r2SCAN predicts that a C–O defect pair (C_{P}–O_{P}) in zinc-blende InP in #216 (charge 0, Cs symmetry) (remark: the structure may be metastable in r2SCAN) has a mean C–In distance over 3 neighbors of the defect C atom in a 64-site cell with one k-point of 2.216 angstrom, a mean O–In distance over 3 neighbors of the defect O atom in a 64-site cell with one k-point of 2.214 angstrom and a net spin magnetic moment of 0 μB.
LAK on r2SCAN geometries gives an O atom (bonded to 3 Ga; 3.34 Å from the defect) at interstitial H (charge -1; as a hydroxyl; nearest metals Ga at 2.5 Å, Ga at 2.6 Å, Ga at 3.1 Å, Ga at 3.1 Å and Ga at 3.2 Å) in amorphous form of Ga2O3 (remark: such values missed their lab check; a learned potential made the glass; metals trap two of the electrons; includes a lasting rearrangement of the glass) a ¹⁷O quadrupolar coupling constant C_Q of 6.10 MHz.
rev-vdW-DF2 predicts that the band of the bend of GeH bonded to three Si (2 modes per cell) at the reacting site before the step Cl* + H* → HCl(g) (at two top atoms that face each other across a trough (Ge-Cl and Ge-H)) on (110)-oriented silicon with hydrogen surface termination outside the reaction site (1.3 nm² cell) (remark: not checked against measurements) has an infrared intensity per cell for polarization perpendicular to the surface of 1.2 km/mol.
ωB97X-D3(BJ) predicts that gaseous Cr(CO)4(NMe3)⁻ (doublet, anion of: tetracarbonyl(trimethylamine)chromium) has a maximum bond angle θ(C-Cr-N) of 172 °.